Task: estimate the MACE-MPA-0 (machine-learned potential) result for BaPt₂Ga₂ (space group P4/nmm).
Answer: elastic constant C44 28.86 GPa, Poisson's ratio (Hill average) 0.402, longitudinal speed of sound in a polycrystal 3.106 km/s, transverse speed of sound in a polycrystal 1.259 km/s and elastic Debye temperature 152.3 K

Task: estimate the DFT-LDA result for YNbO₄ (space group P2/c).
Answer: mean electron mass 1.84 m_e